Relaxed structures from a DFT study of Ni(CO)4 adsorbed on Al-terminated NiAl(100)

They can include metastable forms and reference structures, such as a clean host or a free molecule. Learned potentials proposed many of the starting structures, and made any amorphous part.

A slab (Al48C4Ni37O4), relaxed in rev-vdW-DF2 with the first 48 atoms held:
93
Lattice="10.3862 0 0 -3.9947 9.5872 0 0 0 27.5" pbc="T T F"
Al 1.997 0.4 6
Al 5.992 1.198 6
Al -0.399 1.997 6
Al 3.595 2.796 6
Al 7.59 3.595 6
Al 1.198 4.394 6
Al 5.193 5.193 6
Al -1.198 5.992 6
Al 2.796 6.791 6
Al 6.791 7.59 6
Al 0.399 8.389 6
Al 4.394 9.188 6
Ni 0 0 7.44
Ni 3.995 0.799 7.44
Ni 7.989 1.598 7.44
Ni 1.598 2.397 7.44
Ni 5.593 3.196 7.44
Ni -0.799 3.995 7.44
Ni 3.196 4.794 7.44
Ni 7.19 5.593 7.44
Ni 0.799 6.392 7.44
Ni 4.794 7.19 7.44
Ni -1.598 7.989 7.44
Ni 2.397 8.788 7.44
Al 1.997 0.4 8.881
Al 5.992 1.198 8.881
Al -0.399 1.997 8.881
Al 3.595 2.796 8.881
Al 7.59 3.595 8.881
Al 1.198 4.394 8.881
Al 5.193 5.193 8.881
Al -1.198 5.992 8.881
Al 2.796 6.791 8.881
Al 6.791 7.59 8.881
Al 0.399 8.389 8.881
Al 4.394 9.188 8.881
Ni 0 0 10.321
Ni 3.995 0.799 10.321
Ni 7.989 1.598 10.321
Ni 1.598 2.397 10.321
Ni 5.593 3.196 10.321
Ni -0.799 3.995 10.321
Ni 3.196 4.794 10.321
Ni 7.19 5.593 10.321
Ni 0.799 6.392 10.321
Ni 4.794 7.19 10.321
Ni -1.598 7.989 10.321
Ni 2.397 8.788 10.321
Al 1.993 0.371 11.748
Al -0.395 1.981 11.746
Al 3.62 2.812 11.748
Al 7.588 3.587 11.744
Al 1.216 4.396 11.746
Al -1.191 5.997 11.744
Al 6.002 1.203 11.766
Al 5.172 5.207 11.785
Al 2.785 6.792 11.77
Al 6.77 7.604 11.785
Al 0.399 8.377 11.766
Al 4.389 9.198 11.77
Ni 1.643 2.366 13.122
Ni 7.196 5.588 13.112
Ni 3.983 0.807 13.158
Ni -0.773 3.977 13.16
Ni 2.386 8.796 13.248
Ni 8.015 1.644 13.28
Ni 5.61 3.176 13.292
Ni 3.199 4.797 13.265
Ni 0.765 6.35 13.282
Ni -1.573 7.981 13.293
Ni 6.39 9.583 13.265
Ni 4.693 7.257 13.351
Al 2.022 0.418 14.6
Al 5.943 1.193 14.621
Al -0.306 2.022 14.596
Al 3.587 2.767 14.6
Al 7.648 3.602 14.61
Al 1.211 4.298 14.596
Al -1.184 5.935 14.61
Al 2.687 6.781 14.639
Al 0.386 8.436 14.621
Al 4.361 9.293 14.639
Al 5.145 5.187 14.681
Al 6.778 7.636 14.682
C 6.992 5.724 15.182
O 8.078 5 15.847
Ni 4.584 7.329 16.19
C 2.798 6.788 16.721
C 4.393 9.191 16.718
C 5.565 6.684 17.538
O 8.345 0.144 17.758
O 2.28 6.615 17.758
O 6.197 6.27 18.403

A slab (Al48C4Ni37O4), relaxed in rev-vdW-DF2 with the first 48 atoms held:
93
Lattice="10.3862 0 0 -3.9947 9.5872 0 0 0 27.5" pbc="T T F"
Al 1.997 0.4 6
Al 5.992 1.198 6
Al -0.399 1.997 6
Al 3.595 2.796 6
Al 7.59 3.595 6
Al 1.198 4.394 6
Al 5.193 5.193 6
Al -1.198 5.992 6
Al 2.796 6.791 6
Al 6.791 7.59 6
Al 0.399 8.389 6
Al 4.394 9.188 6
Ni 0 0 7.44
Ni 3.995 0.799 7.44
Ni 7.989 1.598 7.44
Ni 1.598 2.397 7.44
Ni 5.593 3.196 7.44
Ni -0.799 3.995 7.44
Ni 3.196 4.794 7.44
Ni 7.19 5.593 7.44
Ni 0.799 6.392 7.44
Ni 4.794 7.19 7.44
Ni -1.598 7.989 7.44
Ni 2.397 8.788 7.44
Al 1.997 0.4 8.881
Al 5.992 1.198 8.881
Al -0.399 1.997 8.881
Al 3.595 2.796 8.881
Al 7.59 3.595 8.881
Al 1.198 4.394 8.881
Al 5.193 5.193 8.881
Al -1.198 5.992 8.881
Al 2.796 6.791 8.881
Al 6.791 7.59 8.881
Al 0.399 8.389 8.881
Al 4.394 9.188 8.881
Ni 0 0 10.321
Ni 3.995 0.799 10.321
Ni 7.989 1.598 10.321
Ni 1.598 2.397 10.321
Ni 5.593 3.196 10.321
Ni -0.799 3.995 10.321
Ni 3.196 4.794 10.321
Ni 7.19 5.593 10.321
Ni 0.799 6.392 10.321
Ni 4.794 7.19 10.321
Ni -1.598 7.989 10.321
Ni 2.397 8.788 10.321
Al 5.959 1.205 11.738
Al -0.393 1.993 11.747
Al -1.217 6.02 11.738
Al 1.992 0.403 11.779
Al 3.603 2.806 11.793
Al 7.574 3.606 11.756
Al 1.231 4.389 11.753
Al 5.196 5.191 11.802
Al 2.804 6.786 11.768
Al 6.785 7.579 11.793
Al 0.399 8.389 11.759
Al 4.412 9.159 11.753
Ni 7.946 1.561 13.091
Ni -0.782 4.049 13.091
Ni 0.779 6.35 13.196
Ni 2.427 8.823 13.196
Ni 10.356 0.005 13.278
Ni 3.992 0.786 13.269
Ni 1.582 2.422 13.278
Ni 5.634 3.166 13.333
Ni 3.182 4.819 13.3
Ni 7.234 5.565 13.333
Ni 4.765 7.193 13.301
Ni -1.587 7.997 13.268
Al -0.441 2.025 14.54
Al 1.99 0.404 14.611
Al 5.944 1.157 14.625
Al 3.58 2.799 14.621
Al 7.705 3.519 14.604
Al 5.21 5.182 14.636
Al -1.179 6.053 14.625
Al 2.734 6.833 14.607
Al 6.783 7.603 14.621
Al 0.45 8.355 14.563
Al 1.176 4.375 14.69
Al 4.404 9.216 14.69
C 7.87 1.075 16.092
C -0.361 4.307 16.092
O 6.585 1.142 16.357
O -0.918 5.467 16.357
Ni 8.998 2.657 16.661
C -0.083 1.789 17.533
C 7.79 3.462 17.743
O 0.769 1.222 18.062
O 6.994 3.993 18.375

A slab (Al48C4Ni37O4), relaxed in rev-vdW-DF2 with the first 48 atoms held:
93
Lattice="10.3862 0 0 -3.9947 9.5872 0 0 0 27.5" pbc="T T F"
Al 1.997 0.4 6
Al 5.992 1.198 6
Al -0.399 1.997 6
Al 3.595 2.796 6
Al 7.59 3.595 6
Al 1.198 4.394 6
Al 5.193 5.193 6
Al -1.198 5.992 6
Al 2.796 6.791 6
Al 6.791 7.59 6
Al 0.399 8.389 6
Al 4.394 9.188 6
Ni 0 0 7.44
Ni 3.995 0.799 7.44
Ni 7.989 1.598 7.44
Ni 1.598 2.397 7.44
Ni 5.593 3.196 7.44
Ni -0.799 3.995 7.44
Ni 3.196 4.794 7.44
Ni 7.19 5.593 7.44
Ni 0.799 6.392 7.44
Ni 4.794 7.19 7.44
Ni -1.598 7.989 7.44
Ni 2.397 8.788 7.44
Al 1.997 0.4 8.881
Al 5.992 1.198 8.881
Al -0.399 1.997 8.881
Al 3.595 2.796 8.881
Al 7.59 3.595 8.881
Al 1.198 4.394 8.881
Al 5.193 5.193 8.881
Al -1.198 5.992 8.881
Al 2.796 6.791 8.881
Al 6.791 7.59 8.881
Al 0.399 8.389 8.881
Al 4.394 9.188 8.881
Ni 0 0 10.321
Ni 3.995 0.799 10.321
Ni 7.989 1.598 10.321
Ni 1.598 2.397 10.321
Ni 5.593 3.196 10.321
Ni -0.799 3.995 10.321
Ni 3.196 4.794 10.321
Ni 7.19 5.593 10.321
Ni 0.799 6.392 10.321
Ni 4.794 7.19 10.321
Ni -1.598 7.989 10.321
Ni 2.397 8.788 10.321
Al 3.61 2.779 11.744
Al 1.175 4.394 11.746
Al 2.784 6.792 11.747
Al 4.374 9.217 11.733
Al 2.015 0.374 11.758
Al 6.003 1.214 11.792
Al -0.429 2.015 11.764
Al 7.583 3.598 11.798
Al 5.205 5.188 11.754
Al -1.193 5.998 11.793
Al 6.824 7.587 11.753
Al 0.4 8.376 11.786
Ni 1.591 2.365 13.127
Ni 3.176 4.762 13.115
Ni 4.829 7.245 13.124
Ni 6.363 9.586 13.123
Ni 2.406 8.776 13.233
Ni 4.033 0.788 13.281
Ni 5.564 3.216 13.306
Ni -0.82 4.029 13.308
Ni 7.177 5.623 13.258
Ni 0.815 6.349 13.305
Ni -1.595 7.994 13.335
Ni 8.013 1.616 13.362
Al 2.046 0.373 14.628
Al 5.979 1.198 14.646
Al 3.584 2.844 14.607
Al 1.246 4.383 14.611
Al 5.136 5.273 14.572
Al 2.881 6.75 14.557
Al 0.464 8.366 14.634
Al 4.335 9.137 14.591
Al -0.412 1.976 14.67
Al 7.556 3.642 14.654
Al -1.208 5.995 14.667
Al 6.77 7.604 14.676
C 1.473 2.202 15.284
O 2.233 3.34 15.853
C 6.088 8.887 16.143
O 4.798 8.935 16.368
Ni 0.81 0.797 16.697
C 2.222 0.105 17.565
C -0.245 1.731 17.829
O -0.95 9.145 18.162
O 9.415 2.256 18.551

A slab (Al48C4Ni37O4), relaxed in rev-vdW-DF2 with the first 48 atoms held:
93
Lattice="10.3862 0 0 -3.9947 9.5872 0 0 0 27.5" pbc="T T F"
Al 1.997 0.4 6
Al 5.992 1.198 6
Al -0.399 1.997 6
Al 3.595 2.796 6
Al 7.59 3.595 6
Al 1.198 4.394 6
Al 5.193 5.193 6
Al -1.198 5.992 6
Al 2.796 6.791 6
Al 6.791 7.59 6
Al 0.399 8.389 6
Al 4.394 9.188 6
Ni 0 0 7.44
Ni 3.995 0.799 7.44
Ni 7.989 1.598 7.44
Ni 1.598 2.397 7.44
Ni 5.593 3.196 7.44
Ni -0.799 3.995 7.44
Ni 3.196 4.794 7.44
Ni 7.19 5.593 7.44
Ni 0.799 6.392 7.44
Ni 4.794 7.19 7.44
Ni -1.598 7.989 7.44
Ni 2.397 8.788 7.44
Al 1.997 0.4 8.881
Al 5.992 1.198 8.881
Al -0.399 1.997 8.881
Al 3.595 2.796 8.881
Al 7.59 3.595 8.881
Al 1.198 4.394 8.881
Al 5.193 5.193 8.881
Al -1.198 5.992 8.881
Al 2.796 6.791 8.881
Al 6.791 7.59 8.881
Al 0.399 8.389 8.881
Al 4.394 9.188 8.881
Ni 0 0 10.321
Ni 3.995 0.799 10.321
Ni 7.989 1.598 10.321
Ni 1.598 2.397 10.321
Ni 5.593 3.196 10.321
Ni -0.799 3.995 10.321
Ni 3.196 4.794 10.321
Ni 7.19 5.593 10.321
Ni 0.799 6.392 10.321
Ni 4.794 7.19 10.321
Ni -1.598 7.989 10.321
Ni 2.397 8.788 10.321
Al 7.583 3.575 11.745
Al 5.179 5.174 11.75
Al 0.408 8.366 11.749
Al 1.98 0.412 11.774
Al 6.012 1.196 11.752
Al -0.408 1.998 11.779
Al 3.579 2.809 11.778
Al 1.186 4.404 11.787
Al -1.181 6.011 11.764
Al 2.79 6.771 11.754
Al 6.811 7.601 11.754
Al 4.41 9.202 11.758
Ni 4.019 0.779 13.098
Ni 4.827 7.172 13.111
Ni -0.864 4.025 13.19
Ni 7.181 5.576 13.195
Ni 2.422 8.765 13.175
Ni 0.01 0.012 13.272
Ni 1.56 2.426 13.284
Ni 5.619 3.193 13.27
Ni 3.168 4.78 13.271
Ni 0.834 6.405 13.35
Ni -1.582 7.987 13.264
Ni 7.985 1.577 13.37
Al 5.993 1.131 14.605
Al -0.436 2.049 14.637
Al 7.564 3.635 14.613
Al 5.184 5.223 14.59
Al -1.237 6.019 14.625
Al 2.891 6.802 14.611
Al 6.779 7.558 14.602
Al 0.451 8.396 14.617
Al 4.421 9.094 14.606
Al 1.957 0.38 14.676
Al 3.59 2.839 14.661
Al 1.11 4.425 14.681
C 3.779 0.946 15.207
O 4.866 0.213 15.858
Ni 1.419 2.496 16.115
C 7.615 3.836 16.588
C 0.432 1.419 17.116
C 2.379 3.545 17.178
O 7.655 3.885 17.739
O -0.188 0.792 17.869
O 2.929 4.218 17.942

A slab (Al48C4Ni37O4), relaxed in rev-vdW-DF2 with the first 48 atoms held:
93
Lattice="10.3862 0 0 -3.9947 9.5872 0 0 0 27.5" pbc="T T F"
Al 1.997 0.4 6
Al 5.992 1.198 6
Al -0.399 1.997 6
Al 3.595 2.796 6
Al 7.59 3.595 6
Al 1.198 4.394 6
Al 5.193 5.193 6
Al -1.198 5.992 6
Al 2.796 6.791 6
Al 6.791 7.59 6
Al 0.399 8.389 6
Al 4.394 9.188 6
Ni 0 0 7.44
Ni 3.995 0.799 7.44
Ni 7.989 1.598 7.44
Ni 1.598 2.397 7.44
Ni 5.593 3.196 7.44
Ni -0.799 3.995 7.44
Ni 3.196 4.794 7.44
Ni 7.19 5.593 7.44
Ni 0.799 6.392 7.44
Ni 4.794 7.19 7.44
Ni -1.598 7.989 7.44
Ni 2.397 8.788 7.44
Al 1.997 0.4 8.881
Al 5.992 1.198 8.881
Al -0.399 1.997 8.881
Al 3.595 2.796 8.881
Al 7.59 3.595 8.881
Al 1.198 4.394 8.881
Al 5.193 5.193 8.881
Al -1.198 5.992 8.881
Al 2.796 6.791 8.881
Al 6.791 7.59 8.881
Al 0.399 8.389 8.881
Al 4.394 9.188 8.881
Ni 0 0 10.321
Ni 3.995 0.799 10.321
Ni 7.989 1.598 10.321
Ni 1.598 2.397 10.321
Ni 5.593 3.196 10.321
Ni -0.799 3.995 10.321
Ni 3.196 4.794 10.321
Ni 7.19 5.593 10.321
Ni 0.799 6.392 10.321
Ni 4.794 7.19 10.321
Ni -1.598 7.989 10.321
Ni 2.397 8.788 10.321
Al -0.406 1.985 11.744
Al 1.204 4.408 11.675
Al 2.807 6.797 11.729
Al 2.001 0.381 11.784
Al 5.999 1.173 11.81
Al 3.643 2.76 11.78
Al 7.567 3.576 11.761
Al 5.224 5.175 11.761
Al -1.239 6.032 11.757
Al 6.788 7.598 11.798
Al 0.374 8.441 11.775
Al 4.385 9.184 11.782
Ni 1.603 2.399 13.08
Ni -0.809 4.017 13.086
Ni 3.233 4.796 13.12
Ni 0.784 6.454 13.081
Ni 4.748 7.168 13.235
Ni -0.026 0.064 13.281
Ni 8.07 1.621 13.264
Ni 7.171 5.538 13.279
Ni 2.375 8.665 13.289
Ni 3.98 0.81 13.434
Ni 5.613 3.119 13.361
Ni -1.589 8.051 13.408
Al 1.177 4.391 14.339
Al 6.083 1.103 14.631
Al 5.184 5.182 14.606
Al -1.275 6.042 14.596
Al 6.713 7.598 14.61
Al 4.37 9.158 14.622
Al 1.932 0.463 14.68
Al 3.608 2.859 14.704
Al 7.635 3.565 14.652
Al 2.784 6.628 14.675
Al 0.429 8.352 14.708
Al -0.376 2.042 14.804
C -0.543 4.493 15.538
C 1.865 2.886 15.66
O -1.314 3.312 15.923
O 1.127 1.648 15.952
C 1.363 6.457 16.348
O 0.638 7.498 16.426
Ni 1.251 4.646 16.622
C 1.277 3.999 18.285
O 1.213 3.563 19.346
